r2SCAN run on Li2HgGeO4 in I-42m finished: magnitude of the Hg quadrupole coupling constant = 205 MHz, highest-frequency Hg NQR line = 102 MHz, Ge-site V_zz = -0.85 ×10²¹ V/m², magnitude of the Ge quadrupole coupling constant = 4.02 MHz, highest-frequency Ge NQR line = 0.670 MHz
r2SCAN run on CrNiPd4 in C2/m finished: magnitude of the Ni quadrupole coupling constant = 10.5 MHz, highest-frequency Ni NQR line = 5.59 MHz
r2SCAN run on ThOsSi3 in I4mm finished: magnitude of the Os quadrupole coupling constant = 295 MHz, highest-frequency Os NQR line = 148 MHz
r2SCAN run on LaAu4Ge2 in P42/mnm finished: magnitude of the Au quadrupole coupling constant = 48.3 MHz, highest-frequency Au NQR line = 27.5 MHz